{"compound": "Ti3Ag3S8", "space_group": "R-3m", "method": "r2SCAN meta-GGA", "lattice constant a [Å]": 7.189, "lattice constant c [Å]": 18.86}
{"compound": "AlTiLaGe2", "space_group": "#119", "system": "vanadium-for-Ti substitution, site fraction 1/5", "method": "DFT-LDA", "density of states within about 0.4 eV of the Fermi level [states/eV per atom]": 0.820, "spin polarisation near the Fermi level [%]": 3.67, "net spin moment of the cell [μB]": 1.21, "largest spin moment on one atom [μB]": 1.100}
{"compound": "Pt5RhAg3", "space_group": "#42", "method": "r2SCAN meta-GGA", "mean distance from Ag to its 12 nearest neighbours [Å]": 2.821}
{"compound": "RhTiAs (10-10)", "space_group": "#189", "system": "16.7-Å-thick slab", "method": "GGA-PBEsol", "surface energy [J/m²]": 2.17}
{"compound": "CeP2 (010)", "space_group": "#14", "system": "6.2-Å-thick slab", "method": "PBEsol+SOC", "net magnetic moment [μB per atom]": 0.10}
{"compound": "Fe8Ir", "space_group": "I4/mmm", "system": "(100) surface, 8.5 Å film", "method": "r2SCAN meta-GGA", "net magnetic moment [μB per atom]": 2.69}
{"compound": "PtV3N (100)", "space_group": "#12", "system": "13.2-Å-thick slab", "method": "HSE03", "calculated band gap [eV]": 0.00}
{"compound": "Sr3CaAg8", "space_group": "C2", "method": "GGA-PBEsol", "calculated band gap [eV]": 0.00}